Cr3Pb (space group #223) | PBEsol (remark: doubtful) | atomic volume: 14 Å^3/atom
InGa3Se3S (space group #156), (0001) biaxial strain, ε = -0.8% | HSE06@PBE | calculated E_gap: 1.6 eV